Compound; Space group; Theory; Remark; Result
barium orthostannate; Fddd; r²SCAN+D3(BJ); doubtful; m_h* (harmonic average over directions) 1.932 mₑ
Sc2Sn; P4/nmm; PET-MAD-S 1.6 (machine-learned potential); without LO-TO splitting; highest optical phonon frequency at Γ 250 cm^-1